First-principles data

Calculations on the (101) Ni₂B surface in I4/mcm, no. 140 (d_slab = 6.5 Å) with PBE yield an average nearest-neighbor distance ⟨dNN⟩ of 2.021 Å, a geometric slab thickness excluding atomic radii of 5.246 Å and a minimum interatomic distance of 1.954 Å.